Computed values

Ti2N (P42/mnm), dissolved Y, rich limits set by the pure elements or spontaneous vacancies, ignoring other compounds / PBEsol on r²SCAN geometries (remark: the same calculation in r2SCAN missed its lab check) / equilibrium activation energy Q for diffusion via Ti vacancies in the Ti-rich limit, measured from its lowest-energy site: 6.15 eV / equilibrium activation energy for diffusion by the Ti vacancy mechanism, relative to its most stable site (N-rich limit): 3.94 eV
hexagonal Ti5Si3 (P63/mcm), solute Nb atoms, chemical potentials bounded by the elemental phases or spontaneous vacancy formation, competing compounds not considered / r2SCAN (remark: this method missed its lab check) / equilibrium activation energy Q for diffusion via Ti vacancies in the Ti-rich limit, measured from its lowest-energy site: 6.01 eV / equilibrium activation energy for diffusion by the Ti vacancy mechanism, relative to its most stable site (Si-rich limit): 4.71 eV
TiSi2 (Cmcm), dissolved Mn, rich limits set by the pure elements or spontaneous vacancies, ignoring other compounds / RPBE on r²SCAN geometries (remark: the same calculation in r2SCAN missed its lab check; this route is in doubt) / equilibrium activation energy Q for diffusion via Ti vacancies in the Ti-rich limit, measured from its lowest-energy site: 8.48 eV / equilibrium activation energy for diffusion by the Ti vacancy mechanism, relative to its most stable site (Si-rich limit): 5.17 eV